Simulation summary

When Pd9Ag2Sb (P4/mmm) is calculated with r²SCAN, the Pd 4d orbital occupancy per atom is 9.4, the occupied Pd 4d band center relative to the Fermi level is -2.45 eV, the Ag 4d orbital occupancy per atom is 9.8, the occupied Ag 4d band center relative to the Fermi level is -4.28 eV, the Sb 5s orbital occupancy per atom is 1.6 and the occupied Sb 5s band center relative to the Fermi level is -10.00 eV. When Fr4InSbCl12 (P4/mmm) is calculated with r2SCAN+rVV10, the In 5s orbital occupancy per atom is 0.8, the normalized first moment of the occupied In 5s projected density of states about the VBM is -5.41 eV, the In 5p orbital occupancy per atom is 1.4, the Sb 5s orbital occupancy per atom is 1.3, the normalized first moment of the occupied Sb 5s projected density of states about the VBM is -11.05 eV and the Sb 5p orbital occupancy per atom is 2.2.